triclinic C12H8Hg2I4N6(111) surface (P-1, triclinic), top layer I (out of C2N2I), then I, from the bulk band edges; HSE06; ionization potential (IP) 7.22 eV
orthorhombic Sr5Ge2P6(110) surface (Pbam, orthorhombic), top layer Sr, then P, Sr and GeP, from the bulk band edges; r²SCAN+rVV10; ionization potential (IP) 2.18 eV
V2Fe3Ge2 (R3m), (01-15) surface, ending in Ge over Fe and V, from the bulk band edges; r2SCAN; ionization potential (IP) 4.86 eV
tetragonal BaMgBiF(101) surface (P4/nmm, tetragonal), top layer Bi, then MgF, from the bulk band edges; HSE06; ionization potential (IP) 4.64 eV
monoclinic Sc2V4O9(001) surface (P2/c, monoclinic), top layer V, then 3 O and Sc, from the bulk band edges; HSE06; ionization potential (IP) 4.91 eV
tetragonal potassium tetrafluoroargentate (KAgF4) (I4/mcm, tetragonal), (112) facet, top layer F, then 2 F, from the bulk band edges; HSE06; ionization potential (IP) 9.93 eV
trigonal Cu2GaAlO4(11-20) surface (P-3m1, trigonal), top layer Cu2GaAlO4, then Cu2GaAlO4, from the bulk band edges; r2SCAN; ionization potential (IP) 4.80 eV
hexagonal cesium lead fluorocarbonate (CsPb(CO3)F) (P-6m2, hexagonal), (10-11) facet, top layer F, then Pb, from the bulk band edges; HSE06; ionization potential (IP) 6.96 eV
bridgmanite (MgSiO3) (Pnma), (010) surface, ending in MgO over O, from the bulk band edges; HSE06; ionization potential (IP) 6.47 eV
cubic ordered Ga0.875Al0.125As(100) surface (F-43m, cubic), top layer a half-occupied layer of Ga, then 4 As, from the bulk band edges; HSE06; ionization potential (IP) 5.03 eV
hexagonal ordered WSe0.5S1.5(0001) surface (P-6m2, hexagonal), top layer S, then W, S and Se, from the bulk band edges; r²SCAN+rVV10; ionization potential (IP) 5.24 eV
lisiguangite (BiCuPtS3), (001) facet, top layer Cu, then 2 S, from the bulk band edges; HSE06; ionization potential (IP) 5.53 eV
1T-SnSe2 (P-3m1), (01-13) surface, ending in Se over Sn, from the bulk band edges; HSE06; ionization potential (IP) 6.42 eV
monoclinic AgMo3O6(PO4)2(10-1) surface (P2_1/m, monoclinic), top layer O, then MoO3, from the bulk band edges; HSE06; ionization potential (IP) 7.20 eV
AgNi(SO4)2 (P-1), (10-2) surface, ending in O over O, from the bulk band edges; HSE06; ionization potential (IP) 8.67 eV
Rh2O3 (Pbcn), (010) surface, ending in O over 2 O, from the bulk band edges; r2SCAN; ionization potential (IP) 6.12 eV
orthorhombic Ho(TeO3)Cl(001) surface (Pnma, orthorhombic), top layer Cl, then O, from the bulk band edges; r2SCAN (remark: 4f levels left out); ionization potential (IP) 7.19 eV
orthorhombic K2VO2F3(001) surface (Pnma, orthorhombic), top layer K, then F, from the bulk band edges; r2SCAN; ionization potential (IP) 5.50 eV
Mg2ZnAs2 (P3m1), (10-10) surface, ending in half a plane of Mg over MgAs, from the bulk band edges; r2SCAN; ionization potential (IP) 3.50 eV
Mn3(BO3)2 (Pnnm), (001) surface, ending in Mn over 2 O, from the bulk band edges; HSE06; ionization potential (IP) 5.38 eV
orthorhombic ScVPt2Sn2(011) surface (Pmn2_1, orthorhombic), top layer Sn, then ScPtSn, from the bulk band edges; r2SCAN; ionization potential (IP) 4.16 eV
hexagonal erbium trihydroxide (Er(OH)3) (P6_3/m, hexagonal), (10-10) facet, top layer O, then 2 H, from the bulk band edges; HSE06 (remark: 4f levels left out); ionization potential (IP) 6.58 eV
chalcostibite copper antimony disulphide(001) surface, top layer Sb, then S, from the bulk band edges; r²SCAN+rVV10; ionization potential (IP) 4.52 eV; vs measured: CuSbS2 (Pnma): ionisation energy = 4.98 eV (surface cleaned in vacuo, no thermal treatment, Sb- and S-rich surface, XPS)
sulvanite-type copper vanadium telluride(110) surface, top layer a half-occupied layer of Cu2Te2, then CuVTe2, from the bulk band edges; r²SCAN+rVV10; ionization potential (IP) 4.47 eV
tetragonal Zn2SnSiP4(001) surface (I-4, tetragonal), top layer a half-occupied layer of ZnSn, then 2 P, from the bulk band edges; HSE06; ionization potential (IP) 4.96 eV
tetragonal ordered SrSe0.5S0.5(100) surface (P4/mmm, tetragonal), top layer a half-occupied layer of SrS, then SrSe, from the bulk band edges; HSE06; ionization potential (IP) 4.96 eV
Na2Ir(OH)6 (P-1), (001) surface, ending in OH over Na, from the bulk band edges; r²SCAN+rVV10; ionization potential (IP) 3.25 eV
triclinic Pb(AsF6)F(101) surface (P-1, triclinic), top layer F, then Pb and F, from the bulk band edges; HSE06; ionization potential (IP) 8.91 eV
rhombohedral ZrP2Se6(0001) surface (R3, rhombohedral), top layer 3 Se, then P, from the bulk band edges; r²SCAN+rVV10; ionization potential (IP) 6.30 eV
hexagonal Na3Bi (P63/mmc), (10-11) surface, ending in Na over 2 Na, from the bulk band edges; HSE06; ionization potential (IP) 2.96 eV
tetragonal Sr3Sc2O6(001) surface (I4/mmm, tetragonal), top layer O, then Sr, from the bulk band edges; HSE06; ionization potential (IP) 5.42 eV
monoclinic BaSb2B4O12(001) surface (C2/c, monoclinic), top layer a half-occupied layer of Sb, then O, from the bulk band edges; HSE06; ionization potential (IP) 8.05 eV